Q: What does LDA on r2SCAN+rVV10 geometries give for a free-standing (100) film of 6 cation layers cut from polar orthorhombic (Pca21) ZrO2 (polar axis c, 1×2 cell, bare, doped with 1 Y for Zr and 1 interstitial H per 51 Å² cell, dopants in the second cation layer) (remark: the same calculation in r2SCAN+rVV10 missed its lab check; the doped film is only metastable; includes a move of the H to the surface; the doped film is only metastable with the dopants in the middle)?
A: The ΔE_seg of Y from the middle of the slab (favorable if < 0) is -0.977 eV per Y.

Task: estimate the one-shot HSE06 on r2SCAN+rVV10 orbitals and geometries result for a free-standing (100) film of 6 cation layers cut from polar orthorhombic (Pca21) Hf0.5Zr0.5O2 (polar axis c, Hf and Zr in alternate planes, 1×2 cell, bare, doped with 1 Y for Hf and 1 interstitial H per 51 Å² cell, dopants in the outermost cation layer at the face with the lower vacuum level before doping) (remark: the same calculation in r2SCAN+rVV10 missed its lab check; the doped film is only metastable; the doped film is only metastable with the dopants in the middle).
Answer: ΔE_seg of Y from the middle of the slab (favorable if < 0) -1.650 eV per Y